With r2SCAN, we obtain for Sc$_{2}$SiSe (I4$_{1}$/amd) a shear modulus of elasticity of 54 GPa and a Young's modulus of elasticity of 132 GPa. With r2SCAN+U, we obtain for CrMg$_{2}$O$_{4}$ (Fd$\bar{3}$m) a shear modulus of elasticity of 93 GPa and a Young's modulus of elasticity of 237 GPa.